{"formula": "HgBr2", "sg": "#36", "case": "under an applied pressure of 4.5 GPa", "expt.": "HgBr2 (Cmc21) at ambient pressure: band gap = 3.5 eV (end member of Hg(BrxI1-x)2)", "xc": "GW (G₀W₀@PBE)", "calculated smallest direct gap [eV]": 2.427}
{"formula": "TiS2", "sg": "#137", "xc": "B3PW91", "calculated smallest direct gap [eV]": 3.005}
{"formula": "NaLi2InF6", "sg": "#146", "xc": "GW (G₀W₀@r2SCAN)", "calculated smallest direct gap [eV]": 9.502}
{"formula": "SnSe2", "sg": "#61", "expt.": "SnSe2 (CdI2 type (C6), P-3m1): smallest direct gap = 1.62 eV (direct transition, optical absorption)", "xc": "BEEF-vdW", "remark": "doubtful: the gap is so narrow that the bands may be crossed or inverted", "calculated smallest direct gap [eV]": 0.239}